DFT results

At the r2SCAN level, an In substitutional on Ge in Ge1 Si3 (space group Pmc2<sub>1</sub>, no. 26) (1 in 8) shows a lattice parameter along the a axis of 3.861 Å, a length of lattice vector b of 6.739 Å, a lattice parameter c of 6.448 Å, a mean dopant-site bond length (CN = 4) of 2.542 Å and a relative variation of the volume per atom of 1.428 %.
According to rev-vdW-DF2, a neutral Se-on-Pd antisite (next to 6 Te) in Pd2Te2SeS (space group P3m1) (36-atom cell, from the pure elements) (remark: doubtful: it includes the strain energy of another functional's geometry) has an E<sub>form</sub> of 1.30 eV.
At the LDA (VWN) level, a (001)-oriented surface of rock-salt ScN (space group Fm-3m, no. 225) (13.5 Å film) (remark: doubtful: it includes the strain energy of another functional's geometry) shows a surface energy of 1.53 J m-2.
At the LAK level, the (010) surface of InGaAl2P4 (space group Cm) (3.9 Å film) shows an ionization energy of 6.11 eV.
At the PBE level, Al1 Ga5 In2 (space group Fmmm, no. 69) shows an average DOS within approximately ±0.4 eV of the Fermi level of 0.417 states/eV per atom and an energy relative to the composition-weighted average of InAl<sub>3</sub> and InGa<sub>3</sub> in their Pmmm forms of 6.441 meV per atom.
At the PBEsol level, a neutral Se monovacancy in Hg2 Se1 Te1 (space group R3m, no. 160) (28-atom cell) shows a mean outward relaxation of the nearest neighbours around the defect of -0.144 Å and a maximum atomic displacement in the host lattice of 2.368 Å.
At the SevenNet-0 (machine-learned potential) level, Ag1 H4 Na1 Pd1 (space group I-4m2, no. 119) shows an E<sub>form</sub> of -0.10 eV atom⁻¹.
According to HSE06@PBE, a (0001) film of Al2O3 (about 11 Å thick) has an ionization energy of 7.94 eV.
At the PBEsol level, the (001) surface of rock-salt NbC (space group Fm-3m) (9.0 Å film) (remark: doubtful: it includes the strain energy of another functional's geometry) shows a surface energy of 1.80 J m-2. In experiments on NbC (Fm-3m), the mean surface energy is 2.35 J/m².
According to PBE, a (11-20)-oriented surface of Pb2 S1 Se1 (space group R-3m, no. 166) (4.3 Å film) has an ionization energy of 4.82 eV.
According to r2SCAN+SOC, a (101)-oriented surface of Sb2 Ti1 (space group I4/mcm, no. 140) (4.3 Å film) has an E<sub>vac</sub> − E<sub>F</sub> of 4.52 eV.
At the PBE level, defect chalcopyrite MnGa<sub>2</sub>S<sub>4</sub> shows a largest local spin magnetic moment μ<sub>spin</sub> of 4.117 Bohr magnetons.
At the PBEsol level, a P substitutional on Se in B3 MgSe (1 in 16) shows a lattice parameter along the a axis of 5.932 Å, a mean dopant-site bond length (CN = 4) of 2.522 Å and a relative variation of the volume per atom of -0.195 %.
At the PBE level, the (010) surface of Zr6CN5 (space group Cmmm) (13.7 Å film) shows an average DOS within approximately ±0.2 eV of the Fermi level of 0.281 states/eV per atom.
According to PBE, P substituting for S (site 1 of 3) in Mo4S3Se5 (space group P3m1) (1 in 9) (remark: doubtful: it includes the strain energy of another functional's geometry) has a substitutional energy of 1.53 eV.
According to PBE, a Li substitutional on Ni in Al3 Cu2 Ni1 (space group P2/m, no. 10) (1 in 4) has a lattice parameter along the a axis of 5.136 Å, a length of lattice vector b of 4.148 Å, a lattice parameter c of 7.343 Å, a mean dopant-site bond length (CN = 8) of 2.615 Å and a relative variation of the volume per atom of 1.416 %.